| Formula | Space group | System | Functional | Remark | Result |
|---|---|---|---|---|---|
| hafnium carbide (HfC) | No. 225 | Na_Hf defect, chemical-potential range limited by precipitation of the pure elements or by vacancies forming spontaneously, without other compounds as competing phases | r²SCAN | not checked against measurements | Na impurity formation energy in the Hf-rich limit, referenced to bulk Na 6.51 eV; Na impurity formation energy in the C-rich limit, referenced to bulk Na 5.07 eV |
| bare Ge(100), with buckled dimers (p(2×2)) | - | N atom (in C6H18N3Sn; bonded to 2 C and Sn) of reacted Sn(NMe2)4 (split into C6H18N3Sn (on Ge) and C2H6N (on Ge)), coverage 0.78 per nm² | PBEsol ΔSCF on r2SCAN+rVV10 geometries | its lab check passed, but had no case like this; other products may be lower | N 1s binding energy (referenced to the vacuum level of the adsorbate-free surface, calibrated to one measured line) 402.75 eV |
| H-terminated Si(111) (initially one H per surface Si) with 2.6 H atoms per nm² replaced by Br | - | recoil ejection of SiBr from the surface, single trajectory, recoil energy 18.73 eV, whole SiBr group kicked along the outward surface normal, 3 Si–Si bonds to the surface, group's Si atom 2.25 Å below the topmost atom, 1.15 nm² cell, 0 K | r2SCAN molecular dynamics | - | potential energy change at 9.1 fs 0.88 eV; potential energy change at 18.58 fs 2.74 eV; potential energy change at 28.37 fs 4.50 eV; potential energy change at 38.53 fs 5.71 eV; potential energy change at 50.91 fs 6.84 eV; potential energy change at 62.08 fs 7.90 eV |
| vanadium aluminum carbide (V2AlC) | No. 194 | B trapped at a vacancy of Al, B coordinated by 6 V and 6 Al | RPBE on rescaled r2SCAN geometries | not checked against measurements | ZPE-uncorrected E_bind(B_i–vacancy) with attraction taken as positive 2.35 eV; E_b(B–vacancy) for interstitial B (positive = bound, incl. r²SCAN ZPE) 2.41 eV |
| calcium fluoride (CaF2) | No. 225 | Se_F defect | r2SCAN with HSE06 band edges | an unsure finite-size correction; a charge may not be stable; the host's gap may be too narrow; this method missed its lab check | (2+/3+) level relative to the valence band maximum 2.84 eV; (2+/3+) level's depth below the conduction band minimum 6.60 eV |
| attack by H2O2, with retention of its O–O bond, that ruptures the Sc–O bond of a Sc(OH)F(H2O)-OSc(OH)2(H2O) cluster representing Sc2O3 in aqueous medium | - | alternative path (not the lowest found) with the incoming ligand adding to the metal first, 3 extra explicit waters, 1 M etchant | ωB97M-V/SMD//B3LYP-D4 | this method missed its lab check; a structure keeps a stray imaginary mode; the metal has fewer neighbors than in many solids, so may react far more easily than its film; the metal may hold too few waters; ωB97M-V's barriers on metals are below measured ones; forms with a further bridge, which can be much lower, were left out | ΔG‡ at 25 °C (maximum rise in G from the reactants or any prior minimum) 48.5 kJ/mol |
| the gas-phase ligand exchange Ni(CH2CHCH2)Cp + GeH4 → NiHCp + GeH3CH2CHCH2 | - | - | ωB97X-D3(BJ) | - | distance between the Ni and C atoms of the reacting bond in the first reactant 1.94 Å; Mayer bond order in reactant 1 of the Ni–C bond involved in the reaction 1.96; Ni partial charge in the first reactant (Hirshfeld scheme) 0.10 e; R_Ge–H (reacting bond in reactant 2) 1.53 Å; Mayer bond order (MBO) of the reactive Ge–H bond in the second reactant 0.96; Hirshfeld (stockholder) charge of germanium in the second reactant 0.24 e |
| SiH(CH3)3 adsorbed on Ir(111) precovered with 2.5 Me-amd per nm² | - | 1.61 nm² cell, Me-amd: N,N'-dimethylacetamidinate | optB88-vdW//rev-vdW-DF2 | the same calculation in rev-vdW-DF2 missed its lab check on clean surfaces | adsorption energy, with more negative values meaning stronger binding -0.78 eV |